Simulation summary

With r2SCAN, we obtain for SrC2O2N2 (Cc) a bulk elastic modulus of 59 GPa.
Calculations on NdBi3O4Cl4 (No. 25) with r2SCAN yield a bulk elastic modulus of 52 GPa.
With r²SCAN+rVV10, we obtain for Ba2SnTe3 (No. 15) a bulk elastic modulus of 32 GPa.
With r2SCAN, we obtain for Co4Ru3 (I4/mmm) a bulk elastic modulus of 207 GPa.
Calculations on KCuMg3V3O12 (No. 15) with r²SCAN+U yield a bulk elastic modulus of 106 GPa.
With r2SCAN, we obtain for As6O6S2 (No. 2) a bulk elastic modulus of 6 GPa.
Calculations on Y6MgNi2 (No. 71) with r2SCAN yield a bulk elastic modulus of 53 GPa.
With r²SCAN+rVV10, we obtain for TlSn2Se3 (No. 164) a bulk elastic modulus of 48 GPa.
With r2SCAN, we obtain for K4ThO4 (No. 12) a bulk elastic modulus of 32 GPa.
With r2SCAN, we obtain for Zr3Ag4Zn2 (No. 139) a bulk elastic modulus of 103 GPa.
With r²SCAN+rVV10, we obtain for Zr2O(PO4)2 (No. 64) a bulk elastic modulus of 163 GPa.
Calculations on monoclinic LuOF with r2SCAN yield a bulk elastic modulus of 143 GPa.
With PBEsol, we obtain for Zr3SnO8 (No. 215) a bulk elastic modulus of 222 GPa.
Calculations on AlGeTe3 (P-31m) with r2SCAN yield a bulk elastic modulus of 21 GPa.
With r²SCAN+rVV10, we obtain for Sr4SiAs4 (No. 218) a bulk elastic modulus of 49 GPa.
With r²SCAN+rVV10, we obtain for CaCe(PO4)2 (No. 119) a bulk elastic modulus of 135 GPa.
With r²SCAN+rVV10, we obtain for LiNbO2 (P63/mmc) a bulk elastic modulus of 171 GPa.
Calculations on HgTl5Te2 (Pbam) with r2SCAN yield a bulk elastic modulus of 27 GPa.
Calculations on Ta6Nb5 (C2/m) with r²SCAN+rVV10 yield a bulk elastic modulus of 193 GPa.
With r2SCAN, we obtain for MgHfF6 (No. 148) a bulk elastic modulus of 12 GPa.
With r²SCAN+rVV10, we obtain for MgRhBi (P42/mnm) a bulk elastic modulus of 85 GPa.
With r²SCAN+rVV10, we obtain for Y6P5 (No. 12) a bulk elastic modulus of 80 GPa.
Calculations on Zr3Te2 (I4/mmm) with r²SCAN+D4 yield a bulk elastic modulus of 47 GPa.
Calculations on K3AuO (Pm-3m) with r2SCAN yield a bulk elastic modulus of 22 GPa.
With r2SCAN, we obtain for Y5Sn4 (No. 64) a bulk elastic modulus of 64 GPa.
Calculations on CeMnTeO6 (No. 163) with r²SCAN+U yield a bulk elastic modulus of 152 GPa.
Calculations on freieslebenite AgPbSbS3 with r²SCAN+rVV10 yield a bulk elastic modulus of 39 GPa.
Calculations on MnV2O5 (Cmcm) with r²SCAN+U yield a bulk elastic modulus of 106 GPa.
Calculations on AuBi2 (No. 205) with r²SCAN+rVV10 yield a bulk elastic modulus of 75 GPa.
Calculations on V3SiC (No. 63) with r2SCAN yield a bulk elastic modulus of 230 GPa.
With r²SCAN+rVV10, we obtain for Ag2SiS3 (Cc) a bulk elastic modulus of 46 GPa.
Calculations on Hf2ZrO (Cc) with r²SCAN+rVV10 yield a bulk elastic modulus of 155 GPa.